Calculated properties

Formula, System, Functional, Remark, Mean absolute ¹⁷O NQCC (C_Q) for the 6 sites with a first coordination shell of 1 In and 3 Zn [MHz], "¹⁷O NQCC magnitude abs(C_Q), averaged over the 3 sites where it is bonded to 4 Zn [MHz]"
amorphous indium-zinc oxide (1:2 In:Zn), O atom (of those within 4 Å) whose 1s level changes most at an O vacancy holding one H (charge -1; with two electrons trapped on metals), DFT-r2SCAN, such values missed their lab check; a learned potential made the glass; most sites may ionize in a larger cell; some sites include a lasting rearrangement of the glass; most sites are probably less stable than at charge +1, 2.50, 2.47